{"formula": "Y2TeS2", "sg": "Immm", "xc": "r2SCAN and r2SCAN+rVV10", "static dielectric constant": 13.2}